Computed values

Task: estimate the SevenNet-0 (machine-learned potential) result for trigonal HfTaV4N6 (P3m1) (remark: doubtful: it relaxed to a cell whose proportions differ from the given one's by over 8%).
Answer: V/N 9 Å³/atom

Q: What does r2SCAN meta-GGA give for MgTe (P63mc) (at 4.5 GPa)?
A: The hole effective mass (harmonic mean over directions) is 0.512 m_e.

Q: What does PET-OMat-S (machine-learned potential) give for tetragonal ordered HfGe0.5Si0.5S (P-4m2)?
A: The elastic constant C44 is 78.70 GPa.

Q: What does r²SCAN+rVV10 give for hexagonal ordered MoS1.5Se0.5 (P-6m2) (remark: doubtful: it includes the strain energy of another functional's geometry)?
A: The total-energy difference E − E(ordered P3m1) is 2.213 meV per atom.

Q: What does vdW-DF-cx give for orthorhombic CdZnSnO4 (Pmma) (remark: without LO-TO splitting)?
A: The maximum zone-center phonon frequency (no LO-TO splitting) is 663 cm⁻¹.

Q: What does DFT (PBE) give for NaLaTi2O6 (Amm2) (+1.2% biaxial strain in the (010) plane) (remark: doubtful)?
A: The me* is 0.61 m_e.

Q: What does PET-OMat-S (machine-learned potential) give for cubic LaAlO3 (Pm-3m) (+1% biaxial strain in the (111) plane)?
A: The lowest optical phonon frequency at Γ (imaginary shown as negative) is 117.4 cm⁻¹.

Q: What does r²SCAN+D3(BJ)-ATM give for rhombohedral CuScPCl (R3m)?
A: The magnetization M is 0.1 μB per atom.

Task: estimate the r2SCAN meta-GGA result for monoclinic W2MoGeSi5 (Cm) (biaxial ε∥ = +3%, (001) plane).
Answer: V/N 14 Å³/atom

Task: estimate the DFT-LDA result for TaCo6Ge6 (P6/mmm).
Answer: density of states N(E) averaged over approximately EF ± 0.4 eV 0.759 states/eV per atom

Task: estimate the DFT-LDA result for K2Te (Fm-3m) (+1.8% shear strain between [001] and [110]).
Answer: calculated Eg (direct) 1.926 eV

Q: What does HSE06@PBE give for trigonal GeSi5 (P3m1) (at a pressure of 3 GPa)?
A: The calculated Eg (direct) is 1.963 eV.